Calculations on interstitially dissolved P in the subsurface region of RuAl(110) terminated by Al and Ru (P coverage of 1.3 atoms/nm², most favorable site 2.15 to 4.3 Å beneath the surface) with rev-vdW-DF2 (remark: a host atom moved far off its site; metastable, as a structure with a displaced host atom lies lower) yield a smallest of the three phosphorus vibration frequencies in the rigid-lattice approximation of 255 cm⁻¹, a vibrational wavenumber of P in the frozen host (intermediate mode of three) of 308 cm⁻¹ and a highest of the three vibrational frequencies of P (host atoms fixed) of 499 cm⁻¹.

Calculations on subsurface P interstitial in Mo(100) (P coverage of 1.3 atoms/nm², most favorable site 2.15 to 4.3 Å beneath the surface) with rev-vdW-DF2 yield a smallest of the three phosphorus vibration frequencies in the rigid-lattice approximation of 384 cm⁻¹, a vibrational wavenumber of P in the frozen host (intermediate mode of three) of 386 cm⁻¹ and a highest of the three vibrational frequencies of P (host atoms fixed) of 567 cm⁻¹.